Computed values

Cs3Mg2Br7 (I4/mmm, no. 139) by r2SCAN with spin–orbit coupling -> spin splitting of the valence band 0.00 meV, spin-splitting parameter α of the valence band 0.00 eV Å, CB spin splitting 0.00 meV, coefficient α of the linear-in-k spin splitting in the conduction band 0.00 eV Å
trigonal sodium lithium sulfate by r2SCAN with spin–orbit coupling -> spin splitting of the valence band 0.00 meV, CB spin splitting 0.00 meV
Y2CoAlO6 (P21/c, no. 14) by r2SCAN with spin–orbit coupling -> spin splitting of the valence band 0.00 meV, spin-splitting parameter α of the valence band 0.00 eV Å, CB spin splitting 0.00 meV, coefficient α of the linear-in-k spin splitting in the conduction band 0.00 eV Å
C8H12NNaO10 (P-1, no. 2) by r2SCAN with spin–orbit coupling -> spin splitting of the valence band 0.00 meV, spin-splitting parameter α of the valence band 0.00 eV Å, CB spin splitting 0.00 meV, coefficient α of the linear-in-k spin splitting in the conduction band 0.00 eV Å
Ca2MoN3 (P-1, no. 2) by r2SCAN with spin–orbit coupling -> spin splitting of the valence band 0.00 meV, spin-splitting parameter α of the valence band 0.00 eV Å, CB spin splitting 0.00 meV, coefficient α of the linear-in-k spin splitting in the conduction band 0.00 eV Å
RbSbO(OH)4 (P-1, no. 2) by r2SCAN with spin–orbit coupling -> spin splitting of the valence band 0.00 meV, spin-splitting parameter α of the valence band 0.00 eV Å, CB spin splitting 0.00 meV, coefficient α of the linear-in-k spin splitting in the conduction band 0.00 eV Å
LiTlPb2Cl6 (R3, no. 146) by r2SCAN with spin–orbit coupling -> spin splitting of the valence band 4 meV, spin-splitting parameter α of the valence band 0.14 eV Å, CB spin splitting 290 meV, coefficient α of the linear-in-k spin splitting in the conduction band 1.1 eV Å
C5H4ClN3O2 (Pnma, no. 62) by r2SCAN with spin–orbit coupling -> spin splitting of the valence band 0.00 meV, spin-splitting parameter α of the valence band 0.00 eV Å, CB spin splitting 0.00 meV, coefficient α of the linear-in-k spin splitting in the conduction band 0.00 eV Å
C21H15NS (P-1, no. 2) by r2SCAN with spin–orbit coupling -> spin splitting of the valence band 0.00 meV, spin-splitting parameter α of the valence band 0.00 eV Å, CB spin splitting 0.00 meV, coefficient α of the linear-in-k spin splitting in the conduction band 0.00 eV Å
Sr5SnS6 (C2/m, no. 12) by r2SCAN with spin–orbit coupling -> spin splitting of the valence band 0.00 meV, spin-splitting parameter α of the valence band 0.00 eV Å, CB spin splitting 0.00 meV, coefficient α of the linear-in-k spin splitting in the conduction band 0.00 eV Å
C10H8N14O10 (P-1, no. 2) by r2SCAN with spin–orbit coupling -> spin splitting of the valence band 0.00 meV, spin-splitting parameter α of the valence band 0.00 eV Å, CB spin splitting 0.00 meV, coefficient α of the linear-in-k spin splitting in the conduction band 0.00 eV Å
ordered Cs0.5Li0.5GaH4 (R-3, no. 148) by r2SCAN with spin–orbit coupling -> spin splitting of the valence band 0.00 meV, spin-splitting parameter α of the valence band 0.00 eV Å, CB spin splitting 0.00 meV, coefficient α of the linear-in-k spin splitting in the conduction band 0.00 eV Å
C12H11FO4S (P-1, no. 2) by r2SCAN with spin–orbit coupling -> spin splitting of the valence band 0.00 meV, spin-splitting parameter α of the valence band 0.00 eV Å, CB spin splitting 0.00 meV, coefficient α of the linear-in-k spin splitting in the conduction band 0.00 eV Å
PbZnF6 (R-3, no. 148) by r2SCAN with spin–orbit coupling -> spin splitting of the valence band 0.00 meV, spin-splitting parameter α of the valence band 0.00 eV Å, CB spin splitting 0.00 meV, coefficient α of the linear-in-k spin splitting in the conduction band 0.00 eV Å
C12H10N2O5 (P-1, no. 2) by r2SCAN with spin–orbit coupling -> spin splitting of the valence band 0.00 meV, spin-splitting parameter α of the valence band 0.00 eV Å, CB spin splitting 0.00 meV, coefficient α of the linear-in-k spin splitting in the conduction band 0.00 eV Å
CsYMgI6 (P312, no. 149) by r2SCAN with spin–orbit coupling -> spin splitting of the valence band 0.00 meV, CB spin splitting 0.00 meV
C5H8N4O6 (P-1) by r2SCAN with spin–orbit coupling -> spin splitting of the valence band 0.00 meV, spin-splitting parameter α of the valence band 0.00 eV Å, CB spin splitting 0.00 meV, coefficient α of the linear-in-k spin splitting in the conduction band 0.00 eV Å
RbTlPtF6 (P312, no. 149) by r2SCAN with spin–orbit coupling -> spin splitting of the valence band 320 meV, CB spin splitting 14 meV, coefficient α of the linear-in-k spin splitting in the conduction band 0.10 eV Å
Tl2Zr(BO3)2 (R-3m, no. 166) by r2SCAN with spin–orbit coupling -> spin splitting of the valence band 0.00 meV, spin-splitting parameter α of the valence band 0.00 eV Å, CB spin splitting 0.00 meV, coefficient α of the linear-in-k spin splitting in the conduction band 0.00 eV Å
Li6GeBr8 (Fm-3m, no. 225) by r2SCAN with spin–orbit coupling -> spin splitting of the valence band 0.00 meV, spin-splitting parameter α of the valence band 0.00 eV Å, CB spin splitting 0.00 meV, coefficient α of the linear-in-k spin splitting in the conduction band 0.00 eV Å
LiAg2PS4 (I-4, no. 82) by r2SCAN with spin–orbit coupling -> spin splitting of the valence band 20 meV, CB spin splitting 0.00 meV
Cs2Rb2OCl2 (I4/mmm, no. 139) by r2SCAN with spin–orbit coupling -> spin splitting of the valence band 0.00 meV, spin-splitting parameter α of the valence band 0.00 eV Å, CB spin splitting 0.00 meV, coefficient α of the linear-in-k spin splitting in the conduction band 0.00 eV Å
K2SnBr6 (P4/mnc) by r2SCAN with spin–orbit coupling -> spin splitting of the valence band 0.00 meV, spin-splitting parameter α of the valence band 0.00 eV Å, CB spin splitting 0.00 meV, coefficient α of the linear-in-k spin splitting in the conduction band 0.00 eV Å
TlAgHg2Cl8 (P-1, no. 2) by r2SCAN with spin–orbit coupling -> spin splitting of the valence band 0.00 meV, spin-splitting parameter α of the valence band 0.00 eV Å, CB spin splitting 0.00 meV, coefficient α of the linear-in-k spin splitting in the conduction band 0.00 eV Å
C8H6CaO5 (P21/c) by r2SCAN with spin–orbit coupling -> spin splitting of the valence band 0.00 meV, spin-splitting parameter α of the valence band 0.00 eV Å, CB spin splitting 0.00 meV, coefficient α of the linear-in-k spin splitting in the conduction band 0.00 eV Å
C11H15N5O3 (P-1, no. 2) by r2SCAN with spin–orbit coupling -> spin splitting of the valence band 0.00 meV, spin-splitting parameter α of the valence band 0.00 eV Å, CB spin splitting 0.00 meV, coefficient α of the linear-in-k spin splitting in the conduction band 0.00 eV Å
RbInP2Se7 (C2, no. 5) by r2SCAN with spin–orbit coupling -> spin splitting of the valence band 10 meV, spin-splitting parameter α of the valence band 0.17 eV Å, CB spin splitting 37 meV
Na2Ba3(CN2)4 (P21/c, no. 14) by r2SCAN with spin–orbit coupling -> spin splitting of the valence band 0.00 meV, spin-splitting parameter α of the valence band 0.00 eV Å, CB spin splitting 0.00 meV, coefficient α of the linear-in-k spin splitting in the conduction band 0.00 eV Å
CsPb(BF4)3 (Cm, no. 8) by r2SCAN with spin–orbit coupling -> spin splitting of the valence band 3 meV, CB spin splitting 47 meV, coefficient α of the linear-in-k spin splitting in the conduction band 0.21 eV Å
Ba2SnS5 (P21/c) by r2SCAN with spin–orbit coupling -> spin splitting of the valence band 0.00 meV, spin-splitting parameter α of the valence band 0.00 eV Å, CB spin splitting 0.00 meV, coefficient α of the linear-in-k spin splitting in the conduction band 0.00 eV Å
C11H13N5 (P-1, no. 2) by r2SCAN with spin–orbit coupling -> spin splitting of the valence band 0.00 meV, spin-splitting parameter α of the valence band 0.00 eV Å, CB spin splitting 0.00 meV, coefficient α of the linear-in-k spin splitting in the conduction band 0.00 eV Å
triplite-type Cd2(PO4)F by r2SCAN with spin–orbit coupling -> spin splitting of the valence band 0.00 meV, spin-splitting parameter α of the valence band 0.00 eV Å, CB spin splitting 0.00 meV, coefficient α of the linear-in-k spin splitting in the conduction band 0.00 eV Å